Simulation summary

| crystal | symmetry | theory | shear modulus G [GPa] | E-modulus [GPa] |
|---|---|---|---|---|
| Ra2U2O7 | Imma | r2SCAN+U | 52 | 134 |
| 2H-silver cobalt oxide | P6<sub>3</sub>/mmc | r2SCAN+U | 60 | 162 |
| ordered CdSb<sub>0.5</sub>As<sub>0.5</sub> | Pca2<sub>1</sub> | r2SCAN+rVV10 | 24 | 63 |
| La5Rh3 | I-4 | r2SCAN | 15 | 41 |